{"compound": "H interstitial in 10:1:1 (In:Ga:Zn) amorphous In-Ga-Zn oxide", "system": "sample #1 (177 atoms), Fermi level at the CBM, relative to ½H₂", "method": "HISS", "remark": "a learned potential made the glass; the activation energy is too high, to judge by measurements; the highest saddle's energy is only estimated", "sum of the lowest formation energy and the long-range migration barrier, charge +1 [eV]": 0.28}
{"compound": "gas-phase dissociative electron attachment e⁻ + BMe2(OH2) → BMe(OH2) + CH3⁻", "method": "r²SCAN-D4//ωB97X-D3(BJ)", "remark": "not checked against measurements; a ligand is only loosely held, with no true bond", "0 K thermochemical threshold energy [eV]": 3.59}
{"compound": "Si–Si scission by aqueous NH₄⁺/HF₂⁻ in Si(SiH₃)₂(OH)-SiH₃ (Si cluster model)", "system": "microsolvated by 3 additional H2O, c(preassociated etchant) = 1 mol/L, associative path", "method": "ωB97M-V/C-PCM//B3LYP-D4", "remark": "this method missed its lab check", "ΔG(separated reactants → reactant complex) at 25 °C [kJ/mol]": 28.0, "activation free energy from the separated reactants to the first transition state (Si–F bond formation) at 25 °C [kJ/mol]": 64.2, "G(adduct intermediate) − G(separated reactants) at 25 °C [kJ/mol]": 41.1, "relative Gibbs free energy of transition state 2 at 25 °C (Si–Si bond cleavage and H transfer, separated reactants taken as zero) [kJ/mol]": 89.2, "Gibbs free energy change from the separated reactants to the product complex at 25 °C [kJ/mol]": -67.8}
{"compound": "gas-phase reaction RuBr3 + SiH4 → RuHBr2 + SiH3Br", "method": "PBE0-D3(BJ)", "absolute wavenumber of the transition state's imaginary normal mode [1/cm]": 485, "Si···H separation in the TS structure for the bond undergoing scission [Å]": 2.207, "Ru···Br separation in the TS structure for the bond undergoing scission [Å]": 2.498, "forming Ru-H bond length in the transition state [Å]": 1.608, "forming Br-Si bond length in the transition state [Å]": 2.537}
{"compound": "gaseous MnCl(CO)3⁻", "system": "doublet, anion of: tricarbonylchloromanganese", "method": "ωB97X-D3(BJ)", "Mn partial atomic charge (Hirshfeld) [e]": -0.04, "Cl partial atomic charge (Hirshfeld) [e]": -0.39, "stockholder (Hirshfeld) charge on each carbon monoxide ligand [e]": -0.19, "Mn Hirshfeld spin population": 0.89, "Cl Hirshfeld spin population": 0.06, "lowest CO ligand spin population (Hirshfeld)": -0.03}
{"compound": "bare Ru(0001) versus 4H-SiC(0001), with one OH on each top Si atom", "system": "initial uptake of bis(ethylcyclopentadienyl)ruthenium after the inhibitor (dimethylamino)trimethylsilane (100 Pa; a full layer wherever it stays), precursor gas at 10 Pa", "method": "transition-state theory on rev-vdW-DF2//r²SCAN+rVV10 (no better than guessing on published processes)", "remark": "this method missed its lab check on sticking probabilities; first steps on ideal surfaces, not a film's selectivity; this approach missed its lab check on selectivity; uptake on Ru(0001) is rough; uptake on hydroxylated SiC may be too high", "lg of the uptake rate on Ru(0001) relative to that on hydroxylated SiC, at 150 °C": 25.1, "lg of the uptake rate on Ru(0001) relative to that on hydroxylated SiC, at 250 °C": 20.3, "lg of the uptake rate on Ru(0001) relative to that on hydroxylated SiC, at 350 °C": 17.0}
{"compound": "rutile (001) TiO₂/GeO₂ SL", "system": "3 and 1 cation planes in turn, stress-free, space group Amm2", "method": "r²SCAN+rVV10", "remark": "not checked against measurements", "⟨Ti–X⟩ bond length [Å]": 1.948, "shortest Ti bond length [Å]": 1.888, "effective CN of Ti atoms": 5.9, "maximum Ti displacement from the ideal position [Å]": 0.12, "⟨Ge–X⟩ bond length [Å]": 1.899, "shortest Ge bond length [Å]": 1.889}
{"compound": "pristine molybdenum (110) substrate", "system": "C atom (in C6H14N; bonded to 3 H and C; one of 4 alike) of the adsorbed product of the step SiH3(NiPr2) → SiH3* + NiPr2*, θ = 0.89 nm⁻²", "method": "PBEsol ΔSCF on r²SCAN+rVV10 geometries", "remark": "not checked against measurements; the product may have lower forms", "work-function-corrected C 1s BE shift (adsorbate-free surface Φ added) relative to C bonded to 3 H and C in gas-phase SiH₃(NiPr₂) [eV]": -0.68}
{"compound": "amorphous In-Ga-Zn-O (In:Ga:Zn = 1:1:2)", "system": "In atom (neighbours O at 2.07, 2.12, 2.16, 2.26 and 2.40 Å; nearest metal Ga at 2.85 Å; 2.25 Å from the defect) at an O vacancy (charge +1; the missing O was bonded to 1 In and 2 Ga; nearest metals Ga at 1.8 Å, In at 2.3 Å, Ga at 3.0 Å, Zn at 3.1 Å and Ga at 3.4 Å)", "method": "HSE06 on r²SCAN geometries", "remark": "a learned potential made the glass; it may ionize in a larger cell; this form is never the stable one in HSE06", "local s spin magnetization inside the PAW sphere [electrons]": 0.043, "n_p↑ − n_p↓ within the atomic PAW sphere [electrons]": 0.027, "d-projected spin population within the atomic PAW sphere [electrons]": 0.010}
{"compound": "gas-phase dissociative electron attachment e⁻ + Mo(NtBu)(NH2)2 → Mo(NtBu)(NH2) + NH2⁻", "method": "r²SCAN-D4//ωB97X-D3(BJ)", "remark": "not checked against measurements; a ground state's spin is unsure", "0 K thermochemical threshold energy [eV]": 2.67}
{"compound": "α-quartz SiO₂", "system": "Feᵢ, charge +1, spin 3/2, about C2 symmetry, nucleus: Si with 4 O at 1.60 to 1.65 Å, 2.94 Å from the atom with the most spin, mean of 2 alike", "method": "HSE06", "remark": "the isotropic part lacks core polarization", "²⁹Si principal hyperfine coupling constant (smallest in magnitude) [MHz]": 0.03, "²⁹Si hyperfine parameter A_2 (principal values ordered by magnitude) [MHz]": 0.17, "²⁹Si principal hyperfine coupling constant of largest magnitude [MHz]": -1.62}
{"compound": "vacuum-separated Hf₀.₅Zr₀.₅O₂ (001) slab containing 6 cation planes and constructed from the tetragonal structure (space group P42/nmc)", "system": "indexed on a 3.6 × 3.6 × 5.2 Å cell, Hf and Zr in alternate planes, in-plane lattice relaxed, with areas as cut, bare", "method": "r²SCAN+rVV10", "remark": "not checked against measurements", "ΔE_bulk of the parent phase relative to the m-phase (P21/c) [meV per cation]": 94.5}
{"compound": "wurtzite AlN doped with La (16.7% of all cation sites), with the dopants filling adjacent c-planes in sequence", "system": "Al₄₀La₈N₄₈ cell relaxed to zero stress, P reversal in 48 f.u., lowest-energy path obtained with no constraints imposed", "method": "HSE06 on r²SCAN+rVV10 geometries", "remark": "not checked against measurements; the path passes a structure below both polar states; the saddle is unconfirmed", "polarization switching barrier [meV per formula unit]": 27.4}
{"compound": "Al self-diffusion along the Σ5 (001) twist grain boundary in fcc Al", "method": "RPBE", "remark": "the same calculation in r2SCAN missed its lab check", "activation energy Q for diffusion parallel to [310], incl. any defect formation [eV]": 0.54, "activation energy Q for diffusion parallel to [1̄30], incl. any defect formation [eV]": 0.56, "change in diffusion activation energy from bulk to boundary (direction of lowest activation energy) [eV]": -0.71}
{"compound": "the gas-phase dissociation GeF4(NMe3) → GeF4 + NMe3", "method": "ωB97M-V//ωB97X-D3(BJ)", "remark": "not checked against measurements", "bond cleavage energy at 0 K [eV]": 1.00}
{"compound": "gas-phase reaction SeEt2 → SeHEt + C2H4", "method": "transition-state theory on PBE0-D3(BJ)", "remark": "not checked against measurements", "lg(k∞/s⁻¹) at T = 200 °C": -13.6, "lg(k∞/s⁻¹) at T = 300 °C": -8.8, "lg(k∞/s⁻¹) at T = 400 °C": -5.4}